Simulation summary

When Sr$_4$ZnSi$_3$ (space group Pmm2) is calculated with r²SCAN, the imaginary part of the dielectric constant due to interband transitions at 0.5 eV is 17, the imaginary part of the dielectric constant due to interband transitions at 0.75 eV is 14, the imaginary part of the dielectric constant due to interband transitions at 1 eV is 17, the imaginary part of the dielectric constant due to interband transitions at 1.25 eV is 12, the imaginary part of the dielectric constant due to interband transitions at 1.5 eV is 14 and the imaginary part of the dielectric constant due to interband transitions at 2 eV is 10.